Computed values

LDA predicts that PbZn2HgSe2Te2 (space group Cm) has an electron band mass of 0.39 m₀.
PBEsol gives Al2CTe (space group I-42d) an electron band mass of 0.29 m₀.
AK13 gives Zn2AlGaP2O2 (space group Pc) an electron band mass of 0.29 m₀.
r2SCAN+D3(BJ)-ATM gives K2LiScI6 (space group I4/m) (remark: doubtful) an electron band mass of 2.14 m₀.
r2SCAN gives Be2Zn3CdSeS3Te2 (space group P1) an electron band mass of 0.20 m₀.
HSE06 predicts that Ga4AlP3As2 (space group Imm2) (remark: doubtful) has an electron band mass of 0.37 m₀.
optB88-vdW gives HfZrSn2S8 (space group Cm) (remark: doubtful) an electron band mass of 0.59 m₀.
PBEsol gives HgZn2Se3 (space group Imm2) an electron band mass of 0.04 m₀.
HISS gives Zn4TaNbN6 (space group C2) an electron band mass of 0.70 m₀.
vdW-DF3-opt2 predicts that Zn2ZrO4 (space group Fd-3m) has an electron band mass of 0.37 m₀.
r2SCAN gives CdAlGaSe2Te2 (space group C2) an electron band mass of 0.19 m₀.
PBEsol predicts that Rb2AsCl5 (space group I4mm) (remark: doubtful) has an electron band mass of 1.38 m₀.
r2SCAN+D3(BJ) predicts that RbGaSbH (space group P3m1) has an electron band mass of 0.08 m₀.
r2SCAN+D3(BJ) predicts that Ti3GeN4O2 (space group P1) (remark: doubtful) has an electron band mass of 2.47 m₀.
HSE06 predicts that LaPdSb (space group F-43m) has an electron band mass of 0.44 m₀.
r2SCAN gives Ag2Cu4AsPS8 (space group Pm) an electron band mass of 0.24 m₀.